HISS run on tungsten triselenide (Im-3), -1% biaxial strain in the (001) plane finished: volume = 21.8 Å³ per atom
PET-OMat-S (machine-learned potential) run on CaRu₂GeAs (I4mm) finished: bulk modulus = 103 GPa
GGA-PBEsol run on ordered In₀.₅Al₀.₅As₀.₅Sb₀.₅ (Pmm2), -1.2% uniaxial strain along [010] finished: energy relative to the unstrained cell = 0.973 meV/atom, uniaxial stress, positive in tension = -0.921 GPa
r²SCAN run on Mo₂Ru₄AgAl (R-3m), -1.2% uniaxial strain along [0001] finished: lattice constant a = 4.351 Å, lattice constant c = 21.05 Å, density = 10.55 g/cm³, mean distance to the nearest neighbour = 2.566 Å, shortest distance from Mo to its first shell of neighbours = 2.582 Å, longest distance from Mo to its first shell of neighbours = 3.091 Å
SevenNet-l3i5 (machine-learned potential) run on In6GaP4As3 (R3m) finished: formation energy = -0.24 eV per atom
HSE06+D3(BJ) run on SbSCl (P3m1) (remark: without LO-TO splitting) finished: highest zone-center phonon = 305 cm⁻¹
GGA-PBEsol run on GaIn₃N₃As (P3m1) (remark: without LO-TO splitting) finished: highest zone-center phonon = 581 cm⁻¹
SevenNet-0 (machine-learned potential) run on MgHfN₂ (P3m1) finished: formation energy = -1.40 eV per atom